An O atom (bonded to 2 In and 1 Ga; to 2 In, 1 Ga and 1 Zn without the defect; 3.13 Å from the defect) at an O vacancy (charge +2; the missing O was bonded to 3 In; nearest metals In at 2.4 Å, In at 2.6 Å, In at 2.9 Å, In at 2.9 Å and Zn at 3.2 Å) in a-In–Ga–Zn–O with cation ratio In:Ga:Zn = 10:1:1 was studied in r2SCAN (remark: such values missed their lab check; a learned potential made the glass; the sign means little, as η is near 1), where its ¹⁷O quadrupole coupling C_Q (eQV_zz/h) equals 4.50 MHz and its asymmetry parameter η of the electric field gradient tensor equals 0.94.
Within PBE0-D3(BJ)//ωB97X-D3(BJ), gaseous V(NMe2)2 (name: bis(dimethylamido)vanadium) (remark: not checked against measurements; a ground state's spin is unsure) is found to have an adiabatic electron affinity (EA_a) of 0.38 eV and a VDE of the anion of 0.89 eV.